Simulation summary

According to PBE0, Sr4CdO5 in I4/m has a calculated least direct gap of 4.61 eV, a density of 5.56 g/cm³ and an energy above competing phases of 16 meV/atom.
At the HSE06 level, In2Ti2O7 in C2/m shows a calculated least direct gap of 4.93 eV.
According to HSE06, hexagonal antiperovskite Ba3BiN has a calculated least direct gap of 1.41 eV and a calculated band gap with spin-orbit coupling of 0.99 eV.
Experimentally, ZnSe (F-43m) has a band gap of 2.7 eV (p-type) and a band gap of 2.6 eV (300 K). According to HSE06, zinc-blende ZnSe in F-43m has a calculated least direct gap of 2.48 eV and a calculated band gap with spin-orbit coupling of 2.34 eV.
According to HSE06, Cd2Ge2AsP3 in C2 has a calculated least direct gap of 1.43 eV.
When Ag3PO4 (P-43n) is measured, the density is 6.4 g/cm³. According to HSEsol, cubic Ag3PO4 has a calculated least direct gap of 1.83 eV, a calculated band gap with spin-orbit coupling of 1.67 eV, a density of 6.54 g/cm³ and an energy above competing phases of 9 meV/atom.
At the HSE06 level, Nb2SiTe4 in P-1 shows a calculated least direct gap of 0.64 eV.
As measured, WN2 (phase not stated) has a density of 7.7 g/cm³ (298 K). According to HSEsol, WN2 in P6422 has a calculated least direct gap of 1.80 eV, a calculated band gap with spin-orbit coupling of 1.61 eV, a density of 5.75 g/cm³ and an energy above competing phases of 327 meV/atom.